Computed values

DFT-r2SCAN run on PdRu4Y5 (space group P4/mmm, tetragonal) finished: avg. Bader charge (Y) = 1.53 e, avg. Bader charge (Ru) = -1.56 e, avg. Bader charge (Pd) = -1.39 e
DFT-r2SCAN run on Al2O3 (space group P21/m) finished: avg. Bader charge (Al) = 2.58 e, avg. Bader charge (O) = -1.72 e
r²SCAN+U run on NpLaF6 (space group Amm2, orthorhombic) finished: avg. Bader charge (La) = 2.41 e, avg. Bader charge (Np) = 2.41 e, avg. Bader charge (F) = -0.80 e
r²SCAN+rVV10 run on SrCuSb (space group I41md) finished: avg. Bader charge (Sr) = 1.41 e, avg. Bader charge (Cu) = -0.30 e, avg. Bader charge (Sb) = -1.11 e
DFT-r2SCAN run on Mo3W4V (space group Immm, orthorhombic) finished: avg. Bader charge (V) = 0.82 e, avg. Bader charge (W) = -0.19 e, avg. Bader charge (Mo) = -0.02 e
r²SCAN+U run on CeK2RbBr6 (space group P2_1/c, monoclinic) finished: avg. Bader charge (Rb) = 0.85 e, avg. Bader charge (K) = 0.87 e, avg. Bader charge (Ce) = 2.00 e, avg. Bader charge (Br) = -0.77 e
DFT-r2SCAN run on Cu5Rh (space group C2/m, monoclinic) finished: avg. Bader charge (Rh) = -0.40 e, avg. Bader charge (Cu) = 0.08 e
DFT-r2SCAN run on Ni3Ti-type Pd3Zr finished: avg. Bader charge (Zr) = 1.82 e, avg. Bader charge (Pd) = -0.61 e